Calculated properties

Mo₅Sn (space group P4/nmm) | r2SCAN | net magnetization: 0.00 μB/atom
YRu2 (space group Fd-3m) | r2SCAN (remark: the magnetic order is undecided) | net magnetization: 0.12 μB/atom